Within v2-sregTM, a neutral vacant C site (VC) (next to 3 Hf and 3 Ti) in rhombohedral Hf₂WTiC₄ (R3m) (simulation box of 32 atoms) is found to have a density of states within about 0.4 eV of the Fermi level of 0.269 states/eV per atom. tetragonal Zr₄NbAu₃ (P4/mmm) was studied in r²SCAN+SOC, where its density of states within about 0.4 eV of the Fermi level equals 1.041 states/eV per atom. A Zn-on-Ga substitution (ZnGa) in orthorhombic RuPdGaAl (Pmmm) (1 of 8 replaced) was studied in HSE06, where its density of states within about 0.4 eV of the Fermi level equals 0.156 states/eV per atom. cubic CrCo₃S₄ (P4̄3m) was studied in GGA-PBEsol, where its density of states within about 0.4 eV of the Fermi level equals 0.945 states/eV per atom. HfZrGe2 (R-3m) was studied in r²SCAN+SOC, where its density of states within about 0.4 eV of the Fermi level equals 0.212 states/eV per atom. Within HISS, a Zr-on-W substitution (ZrW) (site 1 of 3) in tetragonal TaNbW₄Mo₂ (P4̄m2) (dopant: Zr, 12.5%) is found to have a density of states within about 0.4 eV of the Fermi level of 0.475 states/eV per atom. A Ge-on-Ga substitution (GeGa) in Mo₂GaC MAX phase (P6₃/mmc) (1 of 8 replaced) was studied in r²SCAN, where its density of states within about 0.4 eV of the Fermi level equals 0.546 states/eV per atom. Mg substituting for Ti in C54 TiSi2 (Fddd) (25% Mg) was studied in LDA (remark: doubtful: the average over energy may be far from the value at the Fermi level itself, and can even change the other way), where its density of states within about 0.4 eV of the Fermi level equals 0.375 states/eV per atom. Within r²SCAN, a neutral vacant Si site (VSi) (next to 2 Pt, 2 Ru and 1 Si) in tetragonal Y₂Ru₃PtSi₄ (P4̄m2) (simulation box of 30 atoms) is found to have a density of states within about 0.4 eV of the Fermi level of 0.471 states/eV per atom. Within r²SCAN, Li substituting for Zn in Ca2Rh3Zn (R-3m) (1 in 4) is found to have a density of states within about 0.4 eV of the Fermi level of 0.843 states/eV per atom. Within r²SCAN, a Mn-on-Sn substitution (MnSn) in A15 Ta₃Sn (1 of 8 replaced) is found to have a density of states within about 0.4 eV of the Fermi level of 0.900 states/eV per atom. A neutral vacant La site (VLa) (site 3 of 3) in monoclinic La₄Sb₃O₄ (C2) (simulation box of 33 atoms) was studied in r²SCAN, where its density of states within about 0.4 eV of the Fermi level equals 0.231 states/eV per atom. Within r²SCAN, a Cd-on-vanadium substitution (Cd_V) in C15 TaV₂ (Fd3̄m) (1 of 16 replaced) is found to have a density of states within about 0.4 eV of the Fermi level of 0.851 states/eV per atom. Within r²SCAN, a neutral vacant Pd site (VPd) (site 3 of 3) in monoclinic LaPd₆Cu₆ (C2/m) (simulation box of 26 atoms) is found to have a density of states within about 0.4 eV of the Fermi level of 0.328 states/eV per atom. tetragonal La₄Pt₄MgIn (P4/m) was studied in vdW-DF-cx, where its density of states within about 0.4 eV of the Fermi level equals 0.668 states/eV per atom. orthorhombic Fe₃Ni₅ (Cmmm) was studied in r²SCAN, where its density of states within about 0.4 eV of the Fermi level equals 0.630 states/eV per atom, its spin polarisation near the Fermi level equals -58.17 % and its largest spin moment on one atom equals 3.019 μB.